Within LAK on r²SCAN geometries, heavily indium-doped 3C-SiC (F-43m) with 0.926% carbon-site substitution (4.5×10²⁰ cm⁻³) (periodically doped with neutral impurities, r2SCAN cell parameters from before doping, excluding SOC) (remark: not checked against measurements) is found to have a percentage contribution of indium to the conduction band minimum (CBM) of 1.6 % and a spin splitting at the bottom of the conduction band (E_minority − E_majority) of 0.007 eV. The C-H pair (C_i–H_i) in Si (silicon) (charge -1, atom: Si with 1 C at 1.88 Å and 2 Si at 2.30 to 2.31 Å, 1.9 Å from the defect) was studied in r²SCAN ΔSCF (remark: such values missed their lab check; one k-point can split like atoms by about 0.3 eV; the frozen core may make Si's shifts 10 to 20% too large), where its Si 2p binding energy shift with respect to the pristine bulk equals -0.94 eV, its initial-state component of the silicon 2p XPS chemical shift, referenced to the defect-free host equals -0.72 eV and its final-state term of the Si 2p CLS (referenced to the defect-free bulk) equals -0.22 eV. Within r²SCAN on HSE06 geometries, an Au atom occupying a Si lattice site (Au_Si) in alpha-quartz silica (charge -2, spin 1/2, about C1 symmetry, nucleus: O with 1 Si at 1.57 Å and 1 Au at 1.97 Å, 1.97 Å from the atom with the most spin, the lower in isotropic coupling's size of 2 such) (remark: in a test radical the isotropic part was over 25% off the all-electron value) is found to have a ¹⁷O isotropic hyperfine coupling constant of -11.5 MHz and an A_dip(¹⁷O) (A∥ = A_iso + 2A_dip) of -10.2 MHz. O vacancy with added N near the amorphous Al2O3/amorphous InGaZnO4 interface (1.2 angstroms inside the Al2O3 (amorphous) from interface 1) was studied in HISS (remark: one site in one model; includes a wider rearrangement of the stack; a lower structure may be missing; not checked against measurements), where its binding energy of N relative to a free N atom (positive if bound), charge state +2 before and after binding equals 1.85 eV, its binding energy Eb referenced to an isolated N atom, positive for a bound state, for the Fermi level at the middle of the amorphous InGaZnO4 band gap equals 1.85 eV and its dissociation energy for release of a free N atom, EF = E_CBM of a-InGaZnO4 equals 4.99 eV. An O atom (bonded to 2 In and 2 Zn at 2.05 to 2.37 Å) in amorphous In-Ga-Zn oxide (In:Ga:Zn = 4:2:3) (defect-free, quenched sample 1) was studied in HSE06 on r²SCAN geometries (remark: such values missed their lab check; a learned potential made the glass), where its ¹⁷O quadrupole coupling constant (C_Q) equals 1.97 MHz. Within DFT-r2SCAN, an O atom (bonded to 2 Ga; 3.97 Å from the defect) at interstitial H (charge -1; as H on metal; nearest metals Zn at 1.7 Å, Zn at 1.7 Å, Zn at 2.4 Å, Zn at 3.1 Å and In at 3.1 Å) in amorphous In-Ga-Zn-O (In:Ga:Zn = 1:3:2) (remark: such values missed their lab check; a learned potential made the glass; usually not the lowest form at this charge) is found to have a ¹⁷O quadrupole coupling constant (C_Q) of 4.72 MHz and an EFG tensor asymmetry of 0.80. An O atom (neighbours Ga at 1.83 Å (which has 4 O), Ga at 2.02 Å (4 O), Zn at 2.12 Å (4 O), In at 2.14 Å (5 O); 1.69 Å from the defect) at an O vacancy (charge +2; the missing O was bonded to 1 In, 1 Ga and 2 Zn; nearest metals Ga at 1.9 Å, In at 2.4 Å, Zn at 2.4 Å, Zn at 2.9 Å and Zn at 3.0 Å) in amorphous In-Ga-Zn oxide (In:Ga:Zn = 3:1:2) was studied in LAK on r²SCAN geometries (remark: such values missed their lab check; a learned potential made the glass; includes a lasting rearrangement of the glass; the sign means little, as η is near 1), where its ¹⁷O quadrupole coupling constant (C_Q) equals -2.61 MHz and its EFG tensor asymmetry equals 0.76. Within rev-vdW-DF2, solid Zn(tmeda)(C8H4F3O2S)2 (C8H4F3O2S has SMILES O=C(C=C([O-])C(F)(F)F)c1cccs1) (crystal of discrete molecules packed in P21/c, 4 f.u. in the primitive cell) (remark: this method missed its lab check on differences between like compounds; this functional's sublimation energies depend on the pseudopotentials) is found to have an electronic sublimation energy (no vibrational corrections) of 156.8 kJ/mol, an enthalpy of sublimation at 298 K of 151.5 kJ/mol, an intermolecular cohesive energy (molecules fixed in their crystal conformation) of 173.3 kJ/mol and a monomer relaxation energy E(optimized) − E(crystal geometry) of -16.5 kJ/mol. an H at an O vacancy site in amorphous Ga Zn oxide with Ga and Zn in the atomic ratio 2:1 (average for 12 sites, each surrounded by 2 Ga and 1 Zn, Fermi energy at the conduction band edge, chemical potentials set by ½O2 and ½H2) was studied in DFT-HSE06 (remark: a learned potential made the glass; not checked against measurements), where its defect formation energy E^f[X^q] for q = +1 equals 3.68 eV. Within transition-state theory with Eckart tunneling on ωB97M-V//ωB97X-D3(BJ), the gas-phase reaction Ru(chd)(CO)2 + Si(OH)(CH3)(OSiH3)2 → RuH(OSi(CH3)(OSiH3)2)(chd)(CO)2 (second reactant: a molecular model of a silanol beside a methyl; surface modeled: a low-k organosilicate; chd: 1,3-cyclohexadiene) (remark: not checked against measurements; part of the path wasn't followed, so the barrier may be higher) is found to have a log₁₀ of the second-order rate constant (cm³ molecule⁻¹ s⁻¹) in the infinite-pressure limit at 100 °C of -25.6, a log₁₀ of the second-order rate constant (cm³ molecule⁻¹ s⁻¹) in the infinite-pressure limit at 200 °C of -23.9, a log₁₀ of the second-order rate constant (cm³ molecule⁻¹ s⁻¹) in the infinite-pressure limit at 300 °C of -22.8 and a log₁₀ of the second-order rate constant (cm³ molecule⁻¹ s⁻¹) in the infinite-pressure limit at 400 °C of -22.0. the vapor-phase conversion of Ni(CH2CHCH2)2 and AlCl3 into Ni(CH2CHCH2)Cl and Al(CH2CHCH2)Cl2 by exchange of ligands was studied in ωB97X-D3(BJ), where its relative entropy ΔS of the singlet TS in step 1 of 2 at 298 K and 1 bar (separated reactants as zero) equals -169.9 J/(mol K) and its zero-point correction to the barrier measured from the separated reactants for step 1 of 2 on the singlet pathway equals 4.0 kJ/mol. An O atom (bonded to 2 Ga and 1 Zn; 3.28 Å from the defect) at an O vacancy (charge +2; the missing O was bonded to 2 Ga and 1 Zn; nearest metals Zn at 2.7 Å, Ga at 2.7 Å, Ga at 3.1 Å, Zn at 3.7 Å and Ga at 3.8 Å) in amorphous ternary oxide containing gallium and zinc in a mole ratio of 1 to 1 was studied in LAK on r²SCAN geometries (remark: such values missed their lab check; a learned potential made the glass), where its ¹⁷O quadrupole coupling constant (C_Q) equals 5.21 MHz. Within r²SCAN+rVV10, Ru cluster with 6 atoms on Co(0001) (prior to any reaction with the substrate) (remark: this method missed its lab check; a larger cell may hold a lower, longer shape; its magnetic state differs between methods) is found to have an energy of the heaped or upright form less the flat-lying form of 1.21 eV. the Mo(C2H5)I3* fragmentation step giving MoI3* + C2H5* on an Mo(110) slab was studied in RPBE//rev-vdW-DF2 (remark: the barrier may be too low, as DFT didn't follow the whole path), where its forward barrier Ea,fwd, referenced to the adsorbed reactant equals 0.45 eV. Within RPBE ΔSCF on r²SCAN+rVV10 geometries, an N atom (in N2; bonded to N) of reacted N2O (split into N2 (on Ir) and O (on Ir)) on Ir(111)-(2×2)-O (θ = 1/4, fcc sites) (areal coverage of 0.98 per square nanometer) (remark: not checked against measurements; other products may be lower) is found to have a core-level N 1s binding-energy shift (relative to N bonded to N and O in gaseous N2O, after adding the adsorbate-free surface's work function) of -7.85 eV. one Nb atom on free-standing graphene with a four-atom hole (one C and its three neighbours) was studied in rev-vdW-DF2 on r²SCAN+rVV10 geometries (remark: the same calculation in r2SCAN+rVV10 missed its lab check), where its adsorption energy at the most stable site, relative to the isolated atom (positive = bound) equals 6.23 eV and its energy at the global minimum site vs. adatom on the pristine sheet equals -4.76 eV. the 180° domain wall on (10-10) in wurtzite Al0.574Mg0.213Ti0.213N (the zigzag inversion boundary IDB*, one random arrangement of 216 sites) was studied in r²SCAN+rVV10, where its ⟨d(Al)⟩ in the domain interior equals 1.900 angstrom, its ⟨d(Mg)⟩ in the domain interior equals 2.061 angstrom, its ⟨d(Ti)⟩ in the domain interior equals 1.930 angstrom, its average aluminum bond length at the domain wall equals 1.896 angstrom, its average magnesium bond length at the domain wall equals 2.076 angstrom and its average titanium bond length at the domain wall equals 1.927 angstrom. Within r²SCAN molecular dynamics, the Mg recoil in MgO (magnesium oxide) (Fm-3m, no. 225) (primary knock-on atom with 6 bonds to O, given 81 eV of kinetic energy along [-1 -0.15 0.14], 12° from head-on with a bonded neighbor, aimed 0.4 Å wide of the O atom 2.0 Å ahead, one 184-atom simulation at 0 K) is found to have an E_kin of the PKA at 3.11 fs of 72.51 eV, an E_kin of the PKA at 4.47 fs of 53.68 eV, an E_kin of the PKA at 7.07 fs of 19.77 eV, an E_kin of the PKA at 10.05 fs of 14.49 eV, an E_kin of the PKA at 15.16 fs of 9.69 eV and an E_kin of the PKA at 22.86 fs of 2.08 eV. Within transition-state theory on r²SCAN+rVV10, Mo(CO)6 adsorbed on a full inhibitor layer of pyridine (bound by pyridine → C5H4N* + ½ H2; 4.7 per nm²), less one molecule per cell, on bare W(110) (1.48 nm² cell, gas at 10 Pa) (remark: not checked against measurements; with estimated vibrations) is found to have a log₁₀ of the equilibrium fractional surface coverage of the undissociated molecule at 250 °C, reactions excluded of -4.7. Within scalar-relativistic r²SCAN, the Fe–Te pair (neutral atoms, isolated) (minimum-energy electronic state among those found) is found to have an energy of the highest occupied orbital at an internuclear distance of 1.3 Å of -5.38 eV, an energy of the highest occupied orbital at an internuclear distance of 1.4 Å of -5.01 eV, an energy of the highest occupied orbital at an internuclear distance of 1.5 Å of -4.83 eV, an energy of the highest occupied orbital at an internuclear distance of 1.6 Å of -5.31 eV, an energy of the highest occupied orbital at an internuclear distance of 1.8 Å of -5.16 eV and an energy of the highest occupied orbital at an internuclear distance of 2 Å of -5.04 eV. COS precursor or reactant on a fluorinated monoclinic HfO2(-111) surface with 18.3 fluorine atoms per nm² (not dissociated, surface concentration 0.76E14 cm-2) was studied in r²SCAN+rVV10 (remark: the surface is metastable, as it has a lower form; a bond of the surface opens), where its shortest O_ads–Hf_surf bond distance equals 2.51 angstrom, its maximum adsorption-induced S–C bond length change equals -0.022 angstrom and its maximum adsorption-induced C–O bond length change equals 0.016 angstrom. A Ni atom occupying a Si lattice site (Ni_Si) in beta-silicon carbide (M_tot = 1 μ_B at q = +1, M_tot = 2 μ_B at q = 0) was studied in DD-r²SCAN (remark: such barriers missed their lab check, and real ones can be far lower), where its Marcus activation energy for hole capture by the defect in charge state 0 equals 0.10 eV. N adatom on free-standing monolayer h-BN was studied in r²SCAN+rVV10 (remark: such values missed their lab check), where its trap level Et − Ev (+1/0) equals -0.18 eV, its charge-state transition energy E(+1/0) on the absolute vacuum scale equals -6.22 eV, its acceptor ionization energy (0/−1) equals 2.00 eV and its charge-state transition energy E(0/-1) on the absolute vacuum scale equals -4.05 eV. the pre-reaction complex of the gas-phase insertion MoOCl3 + SiH2 → MoO(SiH2Cl)Cl2 (doublet state) was studied in ωB97X-D3(BJ), where its entropy relative to the separated reactants at 298 K and 1 bar equals -150.3 J/(mol K), its r_Cl–Si (extra reactant–reactant bond) equals 2.79 angstrom, its Mayer bond order of the extra chlorine–silicon bond connecting the two reactant fragments equals 0.28, its Hirshfeld charge of the first reactant fragment equals -0.13 e and its net spin population (α − β) on the first reactant moiety equals 0.18.